Simulation summary

According to PBEsol+DMFT at 600 K with a fixed double counting, SrCoH3 [Pm-3m] (double counting: fixed, kelvin: 600) has a magnetic ions' share of the states at the poorer edge of the gap by DMFT, taken as 0 if there is no gap or a wide band sets it of 70 %.

At the r2SCAN+U level, Au2AlCrO4 [P-3m1] shows a formation energy of -1.86 eV per atom.

At the r2SCAN+U+rVV10 level, LiCr3O8 [Pnnm] shows a volume of 11.3 Å³ per atom.

At the DFT (PBE) level, SrCaCu [Fmmm] shows a computed band gap of 0.00 eV.

According to r2SCAN meta-GGA, MnBe5 [F-43m] has a density of 3.14 g/cm³, an energy above competing phases of 63 meV/atom, a cohesive energy of 3.77 eV/atom and a states at Fermi level of 0.18 per eV per atom.

At the r2SCAN+U level, SrFe2O4 [P-1] shows a density of 4.77 g/cm³ and an energy above competing phases of 50 meV/atom.

According to HSE06 hybrid DFT, Na3AgS2 [Ibam] has a computed band gap of 3.25 eV.

At the r2SCAN+rVV10 level, CaMnCu3Ge3 [P4/nmm] shows a net magnetic moment of 0.00 μB per atom.